DFT results

[LAK on r2SCAN geometries] non-crystalline InGaZnO4 formed by cooling at 270 kelvin per picosecond, O atom (bonded to 1 In and 2 Ga; 2.92 Å from the defect) at interstitial H (charge -1; as H on metal; nearest metals Ga at 1.7 Å, In at 2.3 Å, Ga at 2.5 Å, Ga at 2.6 Å and Zn at 3.1 Å) (remark: such values missed their lab check; a learned potential made the glass; usually not the lowest form at this charge): nuclear quadrupole coupling constant C_Q of ¹⁷O = 3.19 MHz
[r²SCAN] amorphous In-Ga oxide (In:Ga = 1:5), O atom (bonded to 3 Ga; 2.90 Å from the defect) at interstitial H (charge -1; as H on metal; nearest metals Ga at 1.6 Å, Ga at 2.6 Å, Ga at 3.1 Å, Ga at 3.2 Å and Ga at 3.3 Å) (remark: such values missed their lab check; a learned potential made the glass; usually not the lowest form at this charge): nuclear quadrupole coupling constant C_Q of ¹⁷O = 4.58 MHz, EFG tensor asymmetry = 0.25
[HSE06 on r2SCAN geometries] a-In–Ga–Zn–O with cation ratio In:Ga:Zn = 1:1:2, O atom (bonded to 1 In, 1 Ga and 2 Zn; 2.68 Å from the defect) at an O vacancy holding one H (charge -1; as H on metal; the missing O was bonded to 1 In and 2 Zn; nearest metals Zn at 1.6 Å, Zn at 1.9 Å, In at 2.0 Å, Zn at 3.0 Å and Zn at 3.1 Å) (remark: such values missed their lab check; a learned potential made the glass; it may ionize in a larger cell; metals trap two of the electrons, and in HSE06 such forms are almost never as stable as charge +1): nuclear quadrupole coupling constant C_Q of ¹⁷O = 2.32 MHz
[LAK on r2SCAN geometries] a-In–Ga–Zn–O with cation ratio In:Ga:Zn = 2:2:1, O atom (bonded to 2 In and 1 Ga; 2.75 Å from the defect) at interstitial H (charge -1; as H on metal; nearest metals In at 1.7 Å, In at 3.1 Å, In at 3.2 Å, Ga at 3.4 Å and Ga at 3.5 Å) (remark: such values missed their lab check; a learned potential made the glass; usually not the lowest form at this charge; includes a lasting rearrangement of the glass): nuclear quadrupole coupling constant C_Q of ¹⁷O = 2.82 MHz
[r²SCAN] amorphous In-Ga-Zn oxide (In:Ga:Zn = 3:1:2), O atom (bonded to 3 In and 1 Zn; 2.99 Å from the defect) at an O vacancy holding one H (charge -1; as H on metal; the missing O was bonded to 2 In, 1 Ga and 1 Zn; nearest metals Ga at 1.9 Å, Zn at 1.9 Å, In at 2.1 Å, In at 2.3 Å and In at 3.7 Å) (remark: such values missed their lab check; a learned potential made the glass; metals trap two of the electrons, and in HSE06 such forms are almost never as stable as charge +1): nuclear quadrupole coupling constant C_Q of ¹⁷O = 2.02 MHz, EFG tensor asymmetry = 0.46
[LAK on r2SCAN geometries] a-In–Ga–Zn–O with cation ratio In:Ga:Zn = 2:1:2, O atom (bonded to 2 In and 1 Zn; 3.04 Å from the defect) at an O vacancy (charge 0; the missing O was bonded to 1 In, 1 Ga and 2 Zn; nearest metals Zn at 1.6 Å, Ga at 1.8 Å, Zn at 1.8 Å, In at 2.9 Å and Zn at 3.4 Å) (remark: such values missed their lab check; a learned potential made the glass): nuclear quadrupole coupling constant C_Q of ¹⁷O = 3.76 MHz
[HSE06 on r2SCAN geometries] amorphous Ga-Zn oxide (Ga:Zn = 2:1), O atom (bonded to 3 Ga; 3.01 Å from the defect) at an O vacancy holding one H (charge +1; as H on metal; the missing O was bonded to 3 Ga; nearest metals Ga at 1.8 Å, Ga at 2.0 Å, Ga at 2.3 Å, Zn at 3.2 Å and Ga at 3.3 Å) (remark: such values missed their lab check; a learned potential made the glass): nuclear quadrupole coupling constant C_Q of ¹⁷O = 6.63 MHz
[HSE06 on r2SCAN geometries] a-In–Ga–Zn–O with cation ratio In:Ga:Zn = 4:2:3, O atom (bonded to 1 In and 2 Ga; 2.84 Å from the defect) at interstitial H (charge -1; as H on metal; nearest metals Zn at 1.7 Å, In at 2.0 Å, Ga at 2.5 Å, Zn at 3.0 Å and In at 3.1 Å) (remark: such values missed their lab check; a learned potential made the glass; usually not the lowest form at this charge; includes a lasting rearrangement of the glass): nuclear quadrupole coupling constant C_Q of ¹⁷O = 5.24 MHz
[HSE06 on r2SCAN geometries] In-Zn-O in the amorphous phase (In:Zn at. ratio 1:1), O atom (bonded to 3 In and 1 Zn; 2.97 Å from the defect) at an O vacancy holding one H (charge +1; as H on metal; the missing O was bonded to 3 In and 1 Zn; nearest metals In at 2.0 Å, In at 2.3 Å, In at 2.5 Å, Zn at 2.6 Å and Zn at 2.6 Å) (remark: such values missed their lab check; a learned potential made the glass): nuclear quadrupole coupling constant C_Q of ¹⁷O = 1.61 MHz
[LAK on r2SCAN geometries] In-Ga-O in the amorphous phase (In:Ga at. ratio 3:1), O atom (bonded to 4 In at 2.09 to 2.32 Å), defect-free, melt-quenched sample 4 (remark: such values missed their lab check; a learned potential made the glass): nuclear quadrupole coupling constant C_Q of ¹⁷O = 3.16 MHz
[HSE06 on r2SCAN geometries] amorphous In-Ga-Zn oxide (In:Ga:Zn = 1:4:1), O atom (bonded to 1 In, 1 Ga and 1 Zn; to 1 In, 1 Ga and 2 Zn without the defect; 3.90 Å from the defect) at interstitial H (charge +1; as a hydroxyl; nearest metals Ga at 2.5 Å, Zn at 2.5 Å, In at 3.0 Å, Ga at 3.4 Å and In at 3.4 Å) (remark: such values missed their lab check; a learned potential made the glass): nuclear quadrupole coupling constant C_Q of ¹⁷O = 5.52 MHz
[LAK on r2SCAN geometries] amorphous Ga2O3, O atom (bonded to 3 Ga; 3.07 Å from the defect) at interstitial H (charge +1; as a hydroxyl; nearest metals Ga at 2.3 Å, Ga at 2.3 Å, Ga at 2.8 Å, Ga at 2.8 Å and Ga at 3.2 Å) (remark: such values missed their lab check; a learned potential made the glass): nuclear quadrupole coupling constant C_Q of ¹⁷O = 5.33 MHz
[LAK on r2SCAN geometries] amorphous In-Ga-Zn oxide (In:Ga:Zn = 2:1:1), O atom (bonded to 1 In and 2 Zn; 3.75 Å from the defect) at interstitial H (charge -1; as a hydroxyl; nearest metals In at 2.5 Å, Zn at 2.5 Å, In at 2.6 Å, In at 2.6 Å and Zn at 2.7 Å) (remark: such values missed their lab check; a learned potential made the glass; metals trap two of the electrons, and in HSE06 such forms are almost never as stable as charge +1): nuclear quadrupole coupling constant C_Q of ¹⁷O = 3.46 MHz
[r2SCAN with semicore states] a-In–Ga–Zn–O with cation ratio In:Ga:Zn = 4:1:1, O atom (bonded to 1 In, 1 Ga and 1 Zn at 1.84 to 2.15 Å), defect-free, melt-quenched sample 4 (remark: such values missed their lab check; a learned potential made the glass): nuclear quadrupole coupling constant C_Q of ¹⁷O = 6.26 MHz
[HSE06 on r2SCAN geometries] a-In–Ga–Zn–O with cation ratio In:Ga:Zn = 1:1:4, O atom (bonded to 1 In and 3 Zn; 2.83 Å from the defect) at an O vacancy holding two H (charge 0; as two H on metals; the missing O was bonded to 1 In and 3 Zn; nearest metals Zn at 1.9 Å, Zn at 2.1 Å, Zn at 2.3 Å, In at 2.6 Å and Zn at 3.1 Å) (remark: such values missed their lab check; a learned potential made the glass): nuclear quadrupole coupling constant C_Q of ¹⁷O = 3.18 MHz
[LAK on r2SCAN geometries] a-In–Ga–Zn–O with cation ratio In:Ga:Zn = 3:1:1, O atom (bonded to 4 In; 3.61 Å from the defect) at an O vacancy holding two H (charge +2; as one H on metal and a hydroxyl; the missing O was bonded to 2 In and 2 Zn; nearest metals In at 2.0 Å, Zn at 2.2 Å, In at 2.4 Å, Zn at 2.7 Å and Zn at 3.1 Å) (remark: such values missed their lab check; a learned potential made the glass): nuclear quadrupole coupling constant C_Q of ¹⁷O = 1.94 MHz